Within r2SCAN meta-GGA, Hf<sub>2</sub>CBi (space group R-3m) is found to have a magnetic moment per atom of 0.00 Bohr magnetons per atom.